Within r2SCAN-D4/SMD//B3LYP-D4, aqueous Si-C hydrolysis of low-k OSG (cluster model Si(OH)F₂-CH₃) (associative mechanism, in pure water, 3 extra water molecules treated explicitly) (remark: this method missed its lab check) is found to have a Gibbs energy of the reactant complex relative to the separated reactants (25 °C) of 11.4 kJ/mol, a Gibbs energy of the first transition state relative to the separated reactants (Si-O forms, 25 °C) of 42.9 kJ/mol, a Gibbs energy of the intermediate relative to the separated reactants (adduct, 25 °C) of 36.8 kJ/mol, a Gibbs energy of the second transition state relative to the separated reactants (Si-C breaks and 2 H transfers, 25 °C) of 145.6 kJ/mol and a Gibbs energy of the product complex relative to the separated reactants (25 °C) of -80.1 kJ/mol. Within RPBE//rev-vdW-DF2, the reaction TiCl2* → TiCl* + Cl* on Al-terminated Al3Ti(110) is found to have an activation barrier from the adsorbed reactant of 0.66 eV. Vacancy-mediated molybdenum diffusion in NiAl (nickel monoaluminide) [#221] (substitutional on the Al site, paired with V_Al) was studied in optB86b-vdW on r2SCAN geometries (remark: the same calculation in r2SCAN missed its lab check), where its activation energy of diffusion at a fixed vacancy concentration equals 1.84 eV. H adatom on Ir(111) precovered with 7.8 Si atoms per nm² (lateral cell area: 1.03 nm²) was studied in rev-vdW-DF2, where its net Bader charge on the adsorbate equals -0.61 e, its work function change on adsorption equals -0.12 eV and its highest harmonic wavenumber of the adsorbate equals 2086 cm-1. Within r2SCAN+rVV10, a 5-layer stack of WSe2 in AbA BaB AcA CbC BcB stacking (sites lettered from the bottom, anions in capitals) is found to have a lattice constant (fixed at the lone layer's) of 3.303 Å. Within HSE06 hybrid DFT, indium-site palladium in cubic indium sesquioxide (lowest formation energy configuration for each q) (remark: not checked against measurements) is found to have a transition level above valence band (+1/0) of 2.28 eV, a pressure coefficient of the transition level's height above the valence band (+1/0) of 19 meV/GPa and a pressure coefficient of the transition level's depth below the conduction band (+1/0) of 18 meV/GPa. the reaction Ti(CH3CH(CH3)O)2(NH3)* → Ti(CH3CH(CH3)O)2(NH2)* + H* on N/Ti-terminated TiN(100) was studied in harmonic transition-state theory on RPBE//rev-vdW-DF2 (remark: the barrier may be too low, as DFT didn't follow the whole path), where its log10 of the forward rate constant in s⁻¹ (200 °C) equals 7.5, its log10 of the forward rate constant in s⁻¹ (300 °C) equals 8.3, its log10 of the forward rate constant in s⁻¹ (400 °C) equals 8.8 and its log10 of the backward rate constant in s⁻¹ (300 °C, per site at unit coverages) equals 5.9. Hydrogen in an interstitial position in zinc-blende gallium(III) arsenide (charge +1, C3v symmetry, local vibrational mode: the 2nd highest of 2, a bend or wag of H across its bonds to As and Ga, 2-fold degenerate) was studied in r2SCAN meta-GGA (remark: less sure, as it changed much in a smaller cell), where its share of the mode's kinetic energy (on the defect's H) equals 0.82, its share of the mode's kinetic energy (on an As 1.53 Å from the defect's H) equals 0.05 and its share of the mode's kinetic energy (on a Ga 1.84 Å from the defect's H) equals 0.03.